Computed values

* Ca7As3N2 (space group Cmmm): r2SCAN+rVV10 mean Bader charge (Ca) 1.38 e, mean Bader charge (As) -1.91 e, mean Bader charge (N) -1.97 e
* orthorhombic RbTlCl2F2 (space group No. 63): r2SCAN+rVV10 nearest neighbours (Tl–F) 2.25 Å, nearest neighbours (Tl–Cl) 2.43 Å, nearest neighbours (Rb–F) 2.90 Å
* orthorhombic BaSrSi (space group No. 62): r²SCAN hole mass (along b) 1.8 m_e, hole mass (along c) 1.9 m_e, hole mass (along a) 2.1 m_e
* AsSeI (space group P21/c): r2SCAN+rVV10 shifted to the HSE06 gap computed onset above band gap 0.10 eV, onset of direct absorption at 10 per μm 2.56 eV, direct absorption at 589 nm 0.00 per μm, efficiency of an ideal solar cell 0.5 μm thick by direct absorption 18.4 %